Simulation summary

Within r2SCAN+rVV10 with HSE06 band edges, niobium substituting for bismuth in rhombohedral Bi2Te3 (remark: a further charge may be stable; this method missed its lab check) is found to have a highest stable charge state of 2 e.

Within DD-RSH-CAM, a molybdenum interstitial defect in ordered Ga0.75Al0.25P (space group P-43m) (chemically ordered alloy) (remark: a lower state may be missing; a further charge may be stable; a charge may not be stable; this method missed its lab check) is found to have a highest stable charge state of 3 e.

Within DD-RSH-CAM, niobium substituting for boron in Al7BN8 (space group Cm) (chemically ordered alloy) is found to have a highest stable charge state of 2 e.

A carbon interstitial defect in ordered Ga0.25Al0.75P (space group P-43m) (chemically ordered alloy) was studied in r2SCAN with HSE06 band edges (remark: a lower state may be missing; a charge may not be stable), where its highest stable charge state equals 2 e and its q_min (lowest stable charge state) equals -2 e.

Fluorine substituting for arsenic in ordered AlSb0.5As0.5 (space group P-4m2) (chemically ordered alloy) was studied in r2SCAN+rVV10 with HSE06 band edges (remark: a further charge may be stable), where its highest stable charge state equals 2 e and its q_min (lowest stable charge state) equals 0.00 e.

Cadmium substituting for tantalum in orthorhombic Ta2Bi2SrO9 (space group Cmc2_1) was studied in r2SCAN with HSE06 band edges (remark: a further charge may be stable), where its highest stable charge state equals 1 e and its q_min (lowest stable charge state) equals -3 e.

Chlorine substituting for antimony in ordered AlSb0.125As0.875 (space group F-43m) (chemically ordered alloy) was studied in DD-RSH-CAM (remark: a further charge may be stable), where its highest stable charge state equals 2 e and its q_min (lowest stable charge state) equals 0.00 e.

Potassium substituting for silicon in Si2CN4 (space group Aea2) was studied in DD-RSH-CAM, where its highest stable charge state equals 3 e and its q_min (lowest stable charge state) equals -3 e.

Within hybrid DFT (HSE06), interstitial Mg in stibnite Sb2S3 (space group Pnma) (remark: a further charge may be stable; a lower state may be missing; this method missed its lab check) is found to have a highest stable charge state of 2 e and a q_min (lowest stable charge state) of 0.00 e.

Vanadium substituting for antimony in antimonselite (Sb2Se3) (Wyckoff 4c, CN = 5 (Se), d_avg = 2.84 Å) was studied in r2SCAN+rVV10 with HSE06 band edges (remark: a charge may not be stable; a further charge may be stable; this method missed its lab check), where its highest stable charge state equals 2 e.

Within r2SCAN with HSE06 band edges, In on Zn's site in MgZn3Se4 (space group P-43m) (an ordered alloy) (remark: a further charge may be stable; this method missed its lab check) is found to have a highest stable charge state of 1 e and a q_min (lowest stable charge state) of 0.00 e.

Within r2SCAN+rVV10 with HSE06 band edges, Bi on Mo's site in 3R-MoS2 (space group R3m) (remark: this method missed its lab check) is found to have a highest stable charge state of 0.00 e.

Within hybrid DFT (HSE06), gadolinium substituting for zinc in zinc-blende ZnSe (space group F-43m) (remark: this method missed its lab check) is found to have a highest stable charge state of 1 e and a q_min (lowest stable charge state) of 0.00 e.

Within r2SCAN with HSE06 band edges, iron substituting for zinc in ordered ZnSe0.25S0.75 (space group P-43m) (chemically ordered alloy) (remark: a further charge may be stable; this method missed its lab check) is found to have a highest stable charge state of 1 e and a q_min (lowest stable charge state) of -1 e.

Within hybrid DFT (HSE06), interstitial K in Ta3N5 (space group Cmcm) (remark: a lower state may be missing; this method missed its lab check) is found to have a highest stable charge state of 1 e and a q_min (lowest stable charge state) of 0.00 e.

Interstitial Ar in YAG (Y3Al5O12) (space group Ia-3d) was studied in r2SCAN with HSE06 band edges (remark: the carriers may be the host's own; a lower state may be missing; the guest may have taken a host atom's site; a further charge may be stable), where its highest stable charge state equals 2 e.